A surface Ni atom (bonded to 5 Si, and to I of the adsorbate; 0.3 Å above the adsorbate-free surface's top heavy atom) beside intact adsorbed HI on bare NiSi(010), in the setting Pnma, whose b is the shortest axis (coverage 0.89 per nm²) was studied in r2SCAN ΔSCF on r2SCAN+rVV10 geometries (remark: its lab check passed, but had no case like this; the thin slab distorts; the surface is metastable, as it has a lower form; its calibration, in a metal, may not carry over; at best metastable, as a reacted form is lower), where its BE(Ni 2p3/2) relative to the Fermi edge with single-line experimental calibration equals 852.75 eV.